Simulation summary

interstitial H near the interface of amorphous HfO2 on monolayer MoS2, 5.9 Å into the amorphous HfO2 from interface 2, bonded to 1 O at charge +1, bonded to 2 Hf at charge -1 by TASK (remark: one site in one model; shallow levels aren't counted) => stable charge state q for all Fermi levels in the gap of the MoS₂ monolayer 1 e